Simulation summary

cubic Hf3N4 [I-43d] (temperature: 300, carriers: electrons, doping: 19) was studied in r²SCAN, where its ratio of the best axis's peak power factor with electrons at 300 K by AMSET to the worst axis's at that doping equals 1.0, its peak figure of merit with electrons at 300 K for an assumed lattice equals 0.43, its electrons' deformation potential equals 1.2 eV, its electronic permittivity, as AMSET was given it equals 10.1 and its static permittivity, as AMSET was given it equals 40.1.
Within r2SCAN, for the best-conducting or the mean polarisation, La3Th4N7 [R3] is found to have an energy of the lowest plasmon for the best-conducting or the mean polarisation of 1.97 eV.
CoGaB2O6 [C2/c] was studied in r2SCAN+U, where its density equals 5.29 g/cm³ and its energy above competing phases equals 41 meV/atom.
Within r2SCAN+U, tetragonal Mn2TiO6 [P42/mnm, #136] is found to have a density of 4.85 g/cm³ and an energy above competing phases of 15 meV/atom.
cubic Ag3Ge5P6 [I-43m, #217] (gap: own, wavelength: 365, period: 100, width: 30, height: 150) was studied in r2SCAN with the gap of VASP's r2SCAN+rVV10, with independent particles, where its film's refractive index n at 365 nm equals 3.93 and its film's extinction coefficient k at 365 nm equals 2.64.
Within r²SCAN, cubic ordered Ta0.75Nb0.25 [Pm-3n, #223] is found to have a magnetic moment of 0.00 μB/atom.
Within HSE06, with r2SCAN's spin-orbit correction, trigonal Te4Se [P3121, #152] (wavelength: 940, thickness: 600, diameter: 5, bias: 1.2, gap: HSE06, bands: hse06) is found to have a calculated band gap in the photodiode of 0.62 eV.
Within r²SCAN, rhombohedral SrPbHg6Ti8O24 (10-11) [R-3, #148] is found to have a surface energy of 0.95 J/m2.
tetragonal MoO3 [P4mm, #99] (gap: G0W0) was studied in the Bethe-Salpeter equation (on r2SCAN's bands, from G0W0's gap), where its calculated photon energy of the first bright exciton (counted from G0W0's gap) equals 1.70 eV.
CsCl-type CaHg [Pm-3m] was studied in r2SCAN+rVV10, where its ratio of the second-greatest to the greatest of the three principal plasma energies equals 1, its share of sunlight that a flat surface absorbs equals 25 % and its transmittance of daylight through a film 10 nm thick equals 52 %.
Within r²SCAN, triclinic ScAsS4 [P-1, #2] is found to have a calculated Kane energy of the transition across the least direct gap of 0.00 eV.
The (10-1) surface of Sc4Co2Cd2In3 [P2/m] was studied in r²SCAN, where its work function equals 4.21 eV.
cubic Cs4PbSi3 [P-43n, #218] was studied in HSE06, where its volume equals 42.8 Å³/atom.
Within r2SCAN+rVV10, cubic RbBiO3 [Pm-3m, #221] is found to have a plasma frequency along a of 2.49 eV, a plasma frequency along b of 2.49 eV, a plasma frequency along c of 2.49 eV and a highest plasma frequency of any direction of 2.49 eV.
tetragonal Zr2OsIrSb2 [P-4m2, #115] was studied in r²SCAN, where its bulk modulus equals 159 GPa.
orthorhombic Sr2LaAlGe2O9 [Cmcm, #63] was studied in a photodiode's simulation (drift-diffusion, with HSE06's gap and AMSET on r2SCAN's bands), where its bandwidth-efficiency product equals 0.00 GHz and its quantum efficiency at 248 nm equals 0.00 %.